First-principles data

compound  symmetry  system  method  remark  log₁₀ ceq (dissolved F atoms per host atom, T = 100 °C)  log₁₀ ceq (dissolved F atoms per host atom, T = 400 °C)  log₁₀ ceq (dissolved F atoms per host atom, T = 800 °C)
rhenium  P63/mmc  F_i defect, p(F2) = 1 bar, compound formation neglected  PBEsol on rescaled r2SCAN geometries  not checked against measurements  -35.1  -21.5  -15.1
Ta4N3  I4/mmm  F_i defect, p(F2) = 1 bar, compound formation neglected  r2SCAN+rVV10 on rescaled r2SCAN geometries  not checked against measurements  -4.0  -4.0  -4.0
titanium diboride  P6/mmm  F_i defect, p(HF) = p(H2) = 1 bar, assuming no compound formation  RPBE on rescaled r2SCAN geometries  not checked against measurements  -97.0  -56.0  -36.9